Computed values

crystal & space group & case & theory & remark & result \\
\hline
Co7Ga3 & C2/m & - & PBEsol+DMFT & - & largest long-lived d-shell local moment in the paramagnetic state 1.680 μ_B; largest instantaneous d-shell magnetic moment 1.905 μ_B; mass enhancement m*/m 5.232 \\
Sb4Te3 & C2/m & Pb substituting for Sb (site 4 of 4), 1 in 24 & r2SCAN meta-GGA & doubtful: it includes the strain energy of another functional's geometry & substitutional energy -0.68 eV \\
ScHf2NbO8 & I-4 & - & r2SCAN meta-GGA & - & cell length a 5.037 Å; lattice parameter c 10.39 Å \\
trigonal BaSi2 & P-3m1 & neutral Au in an interstitial position (Au_i), supercell size: 27 atoms, chemical potential limit: Ba-rich & AM05 & doubtful: it includes the strain energy of another functional's geometry & ΔE_f 1.17 eV \\
Ga4Se3S & Cm & sheet, 2 layers & HSE06@PBE & doubtful & valence band maximum below the vacuum level 6.10 eV \\
TiAgCuAl9 & P4mm & substitutional Cd impurity at the Al site (Cd_Al) (next to 8 Al, 2 Cu and 2 Ti), 1/36 substitution & TM & - & near-Fermi-level density of states (DOS, window half-width ≈ 0.4 eV) 0.404 states/eV per atom \\
KTcCl3 & Cc & substitutional Se impurity at the Cl site (Se_Cl) (site 1 of 6), 1/24 substitution & vdW-DF-cx & - & theoretical largest eigenvalue gap in the neighborhood of the Fermi level 1.126 eV; theoretical energy gap between occupied and unoccupied states 0.343 eV \\
Ca2Al3Si4 & P21 & neutral Al-on-Ca antisite (18-fold site), 36-atom cell & HSE06 hybrid DFT & - & near-Fermi-level density of states (DOS, window half-width ≈ 0.4 eV) 0.283 states/eV per atom \\
ScTi4Rh5 & P4/mmm & neutral Ti-site vacancy (V_Ti) (14-fold site), cell size N_atoms = 40 & optB88-vdW & - & near-Fermi-level density of states (DOS, window half-width ≈ 0.4 eV) 1.013 states/eV per atom \\
Zr2GaC & R-3m & - & PET-MAD-S 1.6 (machine-learned potential) & - & E_form -0.85 eV per atom \\
Pb5Cd2Se2Te5 & Cm & - & PBE0 & - & theoretical largest eigenvalue gap in the neighborhood of the Fermi level 1.305 eV; theoretical energy gap between occupied and unoccupied states 1.305 eV \\
HfZrGe2As2 & P4mm & neutral Zr antisite on the Hf site (Zr_Hf), 24-atom supercell, referenced to the pure elements & DFT (PBEsol) & - & ΔE_f -0.29 eV \\
Te3Se4 & C2/m & neutral Te-site vacancy (V_Te) (site 2 of 2), supercell size: 35 atoms, chemical potential limit: Te-rich & HSE06+D3(BJ) & doubtful: it includes the strain energy of another functional's geometry & ΔE_f -0.04 eV \\
SnAsSe3 & P63mc & - & rev-vdW-DF2 & - & near-Fermi-level density of states (DOS, window half-width ≈ 0.2 eV) 0.527 states/eV per atom \\
Ti4N3 & I4/mmm & (100)-oriented surface, thickness t = 8.4 Å & HSE06 hybrid DFT & - & theoretical electronic band gap 0.00 eV \\
AgNi5Te8 & I-4m2 & - & r2SCAN meta-GGA & - & cell length a 7.688 Å; lattice parameter c 10.87 Å \\